hybrid DFT (HSE06) gives Ga on Zr's site next to interstitial F in monoclinic ZrO2 (P21/c) (in its lowest form at each charge) (remark: not checked against measurements) a minimum principal component of the elastic dipole tensor for q = 0 (positive = expansive) of -8.3 eV, a second-largest principal component of the elastic dipole tensor for charge state 0 (positive if the defect expands the lattice) of 2.9 eV and a maximum eigenvalue of the elastic dipole tensor Pij for q = 0 (positive = expansive) of 10.1 eV. rev-vdW-DF2 predicts that CH2CH2OH* on N(CH3)2-precovered Mo(110), 4.5 N(CH3)2 nm⁻² (periodic surface cell of 1.12 square nanometres) (remark: the layer rearranges into a higher form than its reference, and a lower one may exist) has a total net Bader charge summed over the adsorbate atoms of -0.56 e, a Δφ on adsorption of 0.24 eV and a highest harmonic wavenumber of the adsorbate of 3652 cm^-1.